Computed values

DFT (PBEsol) gives Pt2Ag in Cmmm, no. 65 (remark: doubtful: it relaxed to a cell whose proportions differ from the given one's by over 8%) an enthalpy of formation of 0.05 eV atom⁻¹.